Computed values

Within HSE06 on r2SCAN geometries, an In atom (bonded to 6 O; 3.82 Å from the defect) at an O vacancy holding two H (charge +2; as one H on metal and a hydroxyl; the missing O was bonded to 1 In, 2 Ga and 1 Zn; nearest metals Ga at 1.8 Å, Ga at 2.3 Å, In at 2.4 Å, Zn at 2.8 Å and Ga at 3.4 Å) in amorphous In-Ga-Zn oxide (In:Ga:Zn = 2:3:1) (remark: such values missed their lab check, which had only other elements; a learned potential made the glass) is found to have a ¹¹⁵In NQCC (C_Q) of 225 MHz. An In atom (bonded to 5 O; 2.83 Å from the defect) at an O vacancy holding one H (charge +1; as H on metal; the missing O was bonded to 3 In; nearest metals In at 2.2 Å, In at 2.5 Å, In at 2.6 Å, In at 2.8 Å and Ga at 3.0 Å) in amorphous In-Ga oxide (In:Ga = 3:1) was studied in HSE06 on r2SCAN geometries (remark: such values missed their lab check, which had only other elements; a learned potential made the glass), where its ¹¹⁵In NQCC (C_Q) equals 213 MHz. An In atom (bonded to 4 O; 4.00 Å from the defect) at interstitial H (charge -1; as H on metal; nearest metals Zn at 1.6 Å, Zn at 1.7 Å, Ga at 3.0 Å, Ga at 3.1 Å and Zn at 3.6 Å) in amorphous oxide with a metal composition of In:Ga:Zn = 1:1:4 was studied in r2SCAN (remark: such values missed their lab check, which had only other elements; a learned potential made the glass; usually not the lowest form at this charge), where its ¹¹⁵In NQCC (C_Q) equals 247 MHz and its EFG asymmetry parameter η equals 0.35. An In atom (neighbours O at 2.13, 2.15, 2.19 and 2.20 Å; H at 1.74 Å; nearest metal Zn at 3.15 Å; 1.74 Å from the defect) at an O vacancy holding two H (charge 0; as two H on metals; the missing O was bonded to 1 In and 2 Zn; nearest metals Zn at 2.0 Å, In at 2.1 Å, Zn at 2.3 Å, In at 3.4 Å and In at 3.4 Å) in amorphous In-Zn-O with In:Zn = 2:1 was studied in LAK on r2SCAN geometries (remark: such values missed their lab check, which had only other elements; a learned potential made the glass), where its ¹¹⁵In NQCC (C_Q) equals -258 MHz and its EFG asymmetry parameter η equals 0.36. Within r2SCAN, an In atom (bonded to 5 O; to 4 O without the defect; 2.65 Å from the defect) at interstitial H (charge +1; as a hydroxyl; nearest metals Zn at 2.4 Å, In at 2.7 Å, In at 2.8 Å, In at 3.0 Å and In at 3.5 Å) in amorphous In-Zn-O with In:Zn = 5:1 (remark: such values missed their lab check, which had only other elements; a learned potential made the glass) is found to have a ¹¹⁵In NQCC (C_Q) of -215 MHz and an EFG asymmetry parameter η of 0.26. An In atom (bonded to 6 O; 3.60 Å from the defect) at an O vacancy holding one H (charge -1; as H on metal; the missing O was bonded to 2 In and 2 Ga; nearest metals Ga at 1.7 Å, Ga at 1.9 Å, In at 2.9 Å, In at 3.4 Å and In at 3.4 Å) in amorphous oxide with a metal composition of In:Ga:Zn = 3:2:1 was studied in r2SCAN (remark: such values missed their lab check, which had only other elements; a learned potential made the glass; it may ionize in a larger cell; metals trap two of the electrons, and in HSE06 such forms are almost never as stable as charge +1; includes a lasting rearrangement of the glass), where its ¹¹⁵In NQCC (C_Q) equals -350 MHz and its EFG asymmetry parameter η equals 0.51. Within LAK on r2SCAN geometries, an In atom (neighbours O at 2.09, 2.12, 2.18 and 2.21 Å; H at 1.81 Å; nearest metal Ga at 3.20 Å; 1.81 Å from the defect) at an O vacancy holding two H (charge 0; as two H on metals; the missing O was bonded to 2 In and 2 Ga; nearest metals In at 1.9 Å, Ga at 2.1 Å, In at 2.1 Å, Ga at 2.9 Å and Ga at 3.4 Å) in amorphous In-Ga-O with In:Ga = 2:1 (remark: such values missed their lab check, which had only other elements; a learned potential made the glass; includes a lasting rearrangement of the glass) is found to have a ¹¹⁵In NQCC (C_Q) of -167 MHz and an EFG asymmetry parameter η of 0.54. An In atom (bonded to 6 O; 3.24 Å from the defect) at interstitial H (charge +1; as a hydroxyl; nearest metals Zn at 2.5 Å, Zn at 2.5 Å, Zn at 2.6 Å, In at 2.7 Å and In at 3.2 Å) in amorphous oxide with a metal composition of In:Ga:Zn = 2:1:3 was studied in LAK on r2SCAN geometries (remark: such values missed their lab check, which had only other elements; a learned potential made the glass; includes a lasting rearrangement of the glass), where its ¹¹⁵In NQCC (C_Q) equals 194 MHz. An In atom (bonded to 5 O at 2.09 to 2.21 Å) in amorphous oxide with a metal composition of In:Ga:Zn = 1:3:6 (pristine structure from quench run 8) was studied in HSE06 on r2SCAN geometries (remark: such values missed their lab check, which had only other elements; a learned potential made the glass; the sign means little, as η is near 1), where its ¹¹⁵In NQCC (C_Q) equals -206 MHz. Within r2SCAN, an In atom (bonded to 6 O; 2.85 Å from the defect) at interstitial H (charge -1; as a hydroxyl; nearest metals Ga at 2.4 Å, In at 2.7 Å, In at 2.7 Å, In at 2.9 Å and In at 3.1 Å) in amorphous oxide with a metal composition of In:Ga:Zn = 4:1:1 (remark: such values missed their lab check, which had only other elements; a learned potential made the glass; metals trap two of the electrons, and in HSE06 such forms are almost never as stable as charge +1; includes a lasting rearrangement of the glass) is found to have a ¹¹⁵In NQCC (C_Q) of -285 MHz and an EFG asymmetry parameter η of 0.62. Within HSE06 on r2SCAN geometries, an In atom (bonded to 6 O; 3.90 Å from the defect) at interstitial H (charge -1; as a hydroxyl; nearest metals Ga at 2.4 Å, Zn at 2.5 Å, In at 2.6 Å, In at 2.8 Å and In at 2.9 Å) in amorphous oxide with a metal composition of In:Ga:Zn = 3:1:1 (remark: such values missed their lab check, which had only other elements; a learned potential made the glass; it may ionize in a larger cell; metals trap two of the electrons, and in HSE06 such forms are almost never as stable as charge +1; includes a lasting rearrangement of the glass) is found to have a ¹¹⁵In NQCC (C_Q) of 141 MHz. Within LAK on r2SCAN geometries, an In atom (bonded to 5 O; to 6 O without the defect; 3.68 Å from the defect) at interstitial H (charge -1; as a hydroxyl; nearest metals In at 2.4 Å, Ga at 2.4 Å, Ga at 2.5 Å, Ga at 2.8 Å and Ga at 3.1 Å) in amorphous In-Ga oxide (In:Ga = 1:1) (remark: such values missed their lab check, which had only other elements; a learned potential made the glass; it may ionize in a larger cell; metals trap two of the electrons, and in HSE06 such forms are almost never as stable as charge +1) is found to have a ¹¹⁵In NQCC (C_Q) of -246 MHz. An In atom (bonded to 6 O at 2.10 to 2.22 Å) in amorphous In-Ga-O with In:Ga = 1:2 (pristine structure from quench run 6) was studied in r2SCAN (remark: such values missed their lab check, which had only other elements; a learned potential made the glass), where its ¹¹⁵In NQCC (C_Q) equals 127 MHz and its EFG asymmetry parameter η equals 0.62. Within HSE06 on r2SCAN geometries, an In atom (bonded to 6 O; 2.81 Å from the defect) at interstitial H (charge +1; as a hydroxyl; nearest metals In at 2.8 Å, In at 2.9 Å, In at 2.9 Å, In at 3.0 Å and In at 3.0 Å) in amorphous In-Ga-Zn oxide (In:Ga:Zn = 10:1:1) (remark: such values missed their lab check, which had only other elements; a learned potential made the glass; includes a lasting rearrangement of the glass) is found to have a ¹¹⁵In NQCC (C_Q) of -327 MHz. Within HSE06 on r2SCAN geometries, an In atom (bonded to 5 O at 2.09 to 2.22 Å) in amorphous In-Zn-O with In:Zn = 1:5 (pristine structure from quench run 3) (remark: such values missed their lab check, which had only other elements; a learned potential made the glass) is found to have a ¹¹⁵In NQCC (C_Q) of 157 MHz. An In atom (neighbours O at 2.11, 2.14, 2.25, 2.30 and 2.47 Å; H at 1.84 Å; nearest metal In at 3.15 Å; 1.84 Å from the defect) at an O vacancy with one H 2.1 Å away (charge -1; as H on metal; the missing O was bonded to 3 In and 1 Zn; the metals nearest to the vacant site are Zn at 1.7 Å, In at 1.7 Å, In at 2.1 Å, In at 2.6 Å and Zn at 3.6 Å) in amorphous oxide with a metal composition of In:Ga:Zn = 2:1:2 was studied in HSE06 on r2SCAN geometries (remark: such values missed their lab check, which had only other elements; a learned potential made the glass; it may ionize in a larger cell; metals trap two of the electrons, and in HSE06 such forms are almost never as stable as charge +1), where its ¹¹⁵In NQCC (C_Q) equals -332 MHz and its EFG asymmetry parameter η equals 0.83.